Calculated properties

Ge_db (back-bonded to three O) near the interface of a nitrided GeO2 film on a Ge(001) substrate, 5.1 Å into the amorphous GeO2 from interface 1, total charge 0, reaction: Ge• + H2O → Ge-OH + H by HSE06 (remark: one path at one site in one model; the released atom ends up bonded, not free; an end point may not be fully relaxed; the path dips below its end; not checked against measurements) -> reaction energy (final less initial state) 0.14 eV
Si₂Ge≡Ge• centre near the SiO2/relaxed Si0.5Ge0.5(001) interface, 0.5 Å into the Si0.5Ge0.5 from interface 2, total charge 0, reaction: Ge• + HCl → Ge-Cl + H by LC-ωPBE (remark: one path at one site in one model; the released atom ends up bonded, not free; not checked against measurements) -> reaction energy (final less initial state) -0.58 eV